DFT results

VSi (space group P2<sub>1</sub>3, no. 198), in the CrSi lattice / r²SCAN / mean NN distance 2.308 Å / mean V-site bond distance (CN = 13) 2.608 Å
PdAu<sub>2</sub>Zn<sub>2</sub> (space group R-3m, no. 166), under biaxial strain of -1.5% in the (0001) plane, other dimensions fixed / r²SCAN / mean NN distance 2.590 Å / minimum first-shell coordination distance d<sub>min</sub> of Au 2.583 Å / longest Au–X distance (X = first-shell neighbor) 3.255 Å
Na2YInO4 (space group P2/m), on the lattice of Na2YBiO4 / r²SCAN / mean NN distance 2.358 Å / mean In-site bond distance (CN = 6) 2.284 Å
Hf2MnVPt4 (space group Cmmm), on the lattice of Mo2MnVPt4 / r²SCAN / mean NN distance 2.718 Å / mean Hf-site bond distance (CN = 12) 2.755 Å
KAlS3 (space group Cmc21), on the lattice of KTlS3 / PBEsol / mean NN distance 2.439 Å / mean Al-site bond distance (CN = 2) 2.293 Å
CsZnGaF6 (space group P312), on the lattice of CsZnAlF6 / r²SCAN / mean NN distance 2.022 Å / mean Ga-site bond distance (CN = 6) 1.894 Å
Hf<sub>2</sub>VW (space group Fm-3m, no. 225), in the Nb<sub>2</sub>VW lattice / r²SCAN / mean NN distance 2.768 Å / mean Hf-site bond distance (CN = 8) 2.768 Å
InSi<sub>2</sub> (space group R-3m, no. 166), in the InGa<sub>2</sub> lattice / r²SCAN (remark: doubtful: two programs disagree under PBEsol) / mean NN distance 2.705 Å